According to HSE06, S at the Se position (SSe) in tin selenide (SnSe) in I4/mmm (site fraction 1/18) has a substitution energy of 0.08 eV.
According to PET-MAD-S 1.6 (machine-learned potential), Ti at the Cu position (TiCu) in tetra-auricupride (AuCu) (site fraction 1/16) has a substitution energy of -0.63 eV.
According to LDA, Si at the As position (SiAs) in Y8ZnAs3Te4 in R-3m (site fraction 1/6) (remark: doubtful: it includes the strain energy of another functional's geometry) has a substitution energy of 1.73 eV.
At the r2SCAN+SOC level, Ag at the Au position (AgAu) (site 4 of 5) in Mg-Au-Cu compound MgAu14Cu in P4/mmm (site fraction 1/28) (remark: doubtful: it includes the strain energy of another functional's geometry) shows a substitution energy of 0.08 eV.
According to LAK, Sn at the Al position (SnAl) in CdAlAsSe in R3m (site fraction 1/7) (remark: doubtful: it includes the strain energy of another functional's geometry) has a substitution energy of 1.88 eV.
At the HSE06 level, Br at the Te position (BrTe) (site 2 of 3) in ordered ZnSe0.5Te0.5 in Cm (site fraction 1/9) (remark: doubtful: it includes the strain energy of another functional's geometry) shows a substitution energy of 1.30 eV.
According to PBEsol, Co at the Zn position (Co_Zn) (site 1 of 2) in zinc orthovanadate (Zn3V2O8) in Cmce (site fraction 1/6) has a substitution energy of 1.68 eV.
At the r2SCAN level, Au substituting for Mo in MoAl5 in P6322 (1 in 8) shows a substitution energy of 1.82 eV.